Computed values

crystal; system; method; remark; result
fluorinated monoclinic HfO2(-111), with 18.3 F per nm²; F atom (bonded to Si, and to Hf of the surface) of intact adsorbed SiF4, coverage 0.76 per nm²; r2SCAN+rVV10; the surface is metastable, as it has a lower form; "bond length F-Si 1.59 Å; bond length F-Hf (to the surface) 2.64 Å; height above the adsorbate-free surface's top heavy atom 0.4 Å"
clean, distorted cubic TaN(100) surface; "F atom (bonded to Si, and to Ta of the surface; one of 3 alike) of intact adsorbed SiF4, coverage 0.65 × 10¹⁴ cm⁻²"; r2SCAN+rVV10; "the thin slab distorts; the surface is metastable, as it has a lower form; partly dissociated, with a bond stretched by over 18%"; "bond length F-Si 1.85 Å; bond length F-Ta (to the surface) 2.10 Å; height above the adsorbate-free surface's top heavy atom 1.4 Å"